Al2CuSn (C2/m), under 0.5 GPa pressure
functional: PET-OMat-S (machine-learned potential)
remark: doubtful
volume: 18.1 Å³ per atom

GeTiCSn (Pmm2)
functional: DFT-PBEsol
density of states within about 0.2 eV of the Fermi level: 0.627 states/eV per atom
mean Fermi velocity: 3.778 10⁵ m/s

TaReS4 (P-6m2)
functional: rev-vdW-DF2
volume: 18.5 Å³ per atom

nitratine (NaNO3) (R-3c), +2.4% biaxial strain in the (0001) plane
functional: DFT (LDA)
mean electronic relative permittivity: 2.302
long-wavelength refractive index (mean over directions): 1.517
birefringence (extraordinary less ordinary index): -0.232
expt.: unstrained NaNO3 (nitratine, R-3c): refractive index 1.5 (at 589 nm, mean refractive index); unstrained NaNO3 (soda-niter, R-3c): size of the birefringence 0.251 (single crystal, at 589 nm)

NaSb2NbO6 (P4mm), under 4 GPa pressure
functional: rev-vdW-DF2
calculated smallest direct gap: 1.193 eV

Al3PAs2 (Imm2), -1% uniaxial strain along [010]
functional: PBEsol+SOC
remark: doubtful
mean electron effective mass: 0.31 electron masses

CoNi3Si4 (R3), uniaxially strained by -1% along [0001]
functional: DFT-PBEsol
mean transverse strain: 0.327 %

RbAgF3 (Pm-3m)
functional: DFT-r2SCAN
bulk modulus: 69 GPa

W2C (P-31m), +1.2% biaxial strain in the (10-10) plane
functional: DFT-PBEsol
density of states within about 0.2 eV of the Fermi level: 0.583 states/eV per atom
energy relative to the unstrained cell: 6.911 meV/atom
mean in-plane stress, positive in tension: 7.369 GPa

NbIr (Pmma)
functional: DFT-PBE
remark: doubtful
mean Fermi velocity: 4.152 10⁵ m/s

CdMnTe2 (Cm), uniaxially strained by +1.5% along [100]
functional: DFT-HSE06
largest spin moment on one atom: 4.428 μB

CdZnGeO4 (Imma)
functional: r2SCAN0
calculated smallest direct gap: 3.768 eV